formula & space group & system & method & calculated band gap E$_{g}$ [eV] \\
\hline
BiBa$_{2}$Li$_{2}$Sb & #74 & +2% biaxial strain in the (001) plane, other dimensions held & GW (G0W0 from r2SCAN) & 0.93 \\